monoclinic Mo2Sb3 in C2/m, point defect Bi_Sb (site 3 of 3), 1 in 18
functional: DFT-r2SCAN
remark: doubtful: the average over energy may be far from the value at the Fermi level itself, and can even change the other way
density of states within about 0.4 eV of the Fermi level: 0.450 states/eV per atom